triclinic Ge4SeS3 in P-1, Cr(i), chemically ordered alloy; hybrid DFT (HSE06) (remark: a lower state may be missing; this method missed its lab check); minimum stable charge state: -1 e
Ir(acac)3 adsorbed on Ir(111) precovered with 3.7 CH3 per nm², 1.61 nm² cell, acac: acetylacetonate; rev-vdW-DF2; shortest C-Ir distance (adsorbate C, surface Ir): 2.15 Å; shortest O-Ir distance (adsorbate O, surface Ir): 2.10 Å; r_max(C–C), adsorbate-internal bonds: 1.52 Å; largest Ir-O bond length inside the adsorbate: 2.09 Å; largest C-O bond length inside the adsorbate: 1.45 Å
normal spinel magnesium aluminium oxide, K(Al); DFT (r2SCAN); unpaired electron number in the q = -1 state: 1; unpaired electron number in the q = -2 state: 0.0
rutile GeO2 in P42/mnm, Al on Ge's site next to Ga on Ge's site, charge 0, spin 1, about Cs symmetry, nucleus: O with 1 Ge at 1.95 Å, 1 Al at 2.00 Å and 1 Ga at 2.06 Å, with the most spin; r2SCAN on HSE06 geometries; e²qQ/h for ¹⁷O: -9.82 MHz; spin density integrated over the atom's Voronoi cell: 0.724 electrons
monoclinic gallium sesquioxide, Li(i)–Ca(Ga) pair, charge 0, on the Ga site with 6 O at 1.94 to 2.07 Å, atom: Li with 3 O at 1.74 to 1.80 Å and 3 Ga at 2.36 to 2.51 Å, part of the defect; PBEsol ΔSCF on r2SCAN geometries (remark: such values missed their lab check, which had only other elements); Li 1s XPS chemical shift vs. Li on the Ga site (q = -2): 1.45 eV
elementary step CH3C(CH2)NH* → CH2C(CH2)NH* + H* at the Hf/N-terminated (100) surface of HfN; rev-vdW-DF2 (remark: this method missed its lab check); ETS − EIS, with the adsorbed reactant as initial state: 1.21 eV
O(2×2)/Ru(0001) surface with hcp-site O at 1/4 ML coverage, C atom (in C2H5; bonded to 3 H and C) of reacted ZnEt2 (split into C2H5Zn (on Ru) and C2H5 (on Ru)), coverage 0.57 × 10¹⁴ cm⁻²; r2SCAN ΔSCF on r2SCAN+rVV10 geometries (remark: its lab check passed, but had no case like this; other products may be lower); C 1s BE (vs. EF, one-point calibration to experiment): 284.37 eV
the aqueous cleavage of the Si-Si bond of Si(SiH3)(OH)2-SiH3 (a cluster model of silicon) by F⁻, 1 further explicit water, etchant at 1 mol/L, associative path; PBE0-D3(BJ)/SMD//B3LYP-D4 (remark: this method missed its lab check; with so few waters the separated reactants lie too high, so the etchant seems too reactive); free energy of the pre-reaction complex with respect to the isolated reactants at 25 °C: -17.8 kJ/mol; ΔG‡(TS1) vs. separated reactants (Si–F formation, 25 °C): 10.6 kJ/mol; ΔG(INT1, adduct) at 25 °C relative to separated reactants: -5.0 kJ/mol; relative Gibbs energy of TS2 (Si-Si cleavage, 25 °C, separated reactants = 0): 0.7 kJ/mol; Gibbs energy of the 2nd intermediate with respect to the infinitely separated reactants at 25 °C (bond ruptured, new group attached to the centre): -11.7 kJ/mol; free energy of the third activated complex (H transfer) relative to the sum of the individual reactant free energies at 25 °C: -8.2 kJ/mol
fully strained Al0.25Ga0.75N epilayer on GaN(0001), N vacancy (charge +1; 1.6 Å into the GaN from the interface at the Ga face (0001) of GaN; nearest its centre are Ga at 2.0 Å, Ga at 2.0 Å and Ga at 2.0 Å) in a stack; PBEsol on HSE06 geometries (remark: atoms' shifts narrowly missed their lab check; one small model of the interface; the alloy is an ordered stand-in); average initial-state Ga 2p BE shift due to the defect for the 3 atoms in the lower-valued of 2 groups 2.0 Å from its center: 0.91 eV; defect-induced Ga 2p BE shift without final-state effects (one atom 2.0 Å from the defect center, higher signed value of the 2 site types there): 0.98 eV; initial-state N 1s binding energy shift due to the defect, for a single atom 3.1 Å from the defect centre: 0.47 eV; average initial-state N 1s BE shift due to the defect for the 8 atoms in the lower-valued of 2 groups 3.2 Å from its center: 0.47 eV; change in N 1s binding energy on introducing the defect (initial-state model, 3-atom average for the higher-valued of 2 kinds of site 3.2 Å from the defect centre): 0.51 eV; initial-state Ga 2p binding energy shift due to the defect, for a single atom 3.2 Å from the defect centre: 0.33 eV
hydroxylated hexagonal La2O3(0001), with 10.0 OH per nm², C atom (in C7H12NOZr; bonded to 3 H and N; one of 2 alike) of the adsorbed product of the step O-Zr(C5H5)(NMe2)2* + H2O → O-Zr(C5H5)(NMe2)(OH)* + HNMe2 (earlier: ZrCp(NMe2)3 binds at O-H and loses NMe2 as HNMe2), coverage 0.83 per nm²; r2SCAN ΔSCF on r2SCAN+rVV10 geometries (remark: its lab check passed, but had no case like this; one of several forms of this termination; the surface is metastable, as it has a lower form; the product may have lower forms; a little less sure, as it converged slowly); EB(C 1s) (adsorbate-free surface E_vac = 0, calibrated to one experimental line): 289.18 eV
AlN (P63mc) with Te on 1.39% of the N sites (6.7×10²⁰ cm⁻³), periodic array of neutral dopants, at the undoped r2SCAN lattice, site symmetry m, no spin-orbit coupling; TASK on r2SCAN geometries (remark: not checked against measurements); calculated mean position of the second-lowest majority-spin-channel impurity band within the gap with respect to the valence-band top: 4.34 eV; calculated minimum energy of the second-lowest majority-spin defect band within the gap, measured from the valence-band edge: 4.27 eV; calculated upper edge of the second-lowest majority-spin in-gap impurity band relative to the VBM: 4.37 eV; filling of the second-lowest majority-spin impurity band in the gap: 100 %; Te weight of the second-lowest majority-spin in-gap impurity band: 0.0 %; weight of the second-lowest majority-spin in-gap impurity band on the atoms neighboring Te: 25 %
H-capped Si(111) (one H per top Si) after extra H uptake of 1.7 per nm², recoil ejection of H from the surface, topmost H, bonded to 1 surface Si atom, initial velocity along the outward normal, 1.15 nm² supercell, T = 0 K; RPBE on r2SCAN geometries (remark: the same calculation in r2SCAN missed its lab check on differences between elements' cohesive energies); neutral H removal energy at frozen geometry: 3.30 eV
MoS2, recoiling S atom, 2H polytype, bonded to 3 Mo, 150-atom cell at 0 K, at r2SCAN+rVV10's lattice, kicked along [-1 0.24 0.76 0.03], 38° from pointing at a bonded neighbour, on a line that passes 0.9 Å from the S atom 3.0 Å ahead, one trajectory after a recoil of 18.8 eV; r2SCAN molecular dynamics; residual Mo vacancy count: 0.00; residual S vacancy count: 1; total number of atoms left in interstitial, off-lattice or antisite positions: 1; like-atom replacement count: 0.00; final distance of the primary recoil atom from its original lattice site: 5.0 Å
gas-phase dissociative electron attachment e⁻ + TiCp(OMe) → TiCp + OCH3⁻; CCSD(T)//ωB97X-D3(BJ) (remark: not checked against measurements; a ground state's spin is unsure); thermochemical threshold at 0 K: 3.65 eV
protolytic equilibrium [Ca(SO4)(H2O)7] ⇌ H⁺ + [Ca(SO4)(OH)(H2O)5]⁻ + H2O in aqueous medium, ligand, in any protonation state: sulfate; ωB97M-V/C-PCM//B3LYP-D4 with no outer waters and a literature proton hydration energy (remark: the same calculation in ωB97M-V/SMD missed its lab check); −log Ka at 25 °C: 14.5
decomposition of CH3CH2CH2C* into CH3CH2CHC* and H* over the Mo/Si-terminated (110) facet of MoSi2 in its tetragonal phase; optB88-vdW//rev-vdW-DF2 (remark: not checked against measurements); reaction energy with each species adsorbed separately: 0.41 eV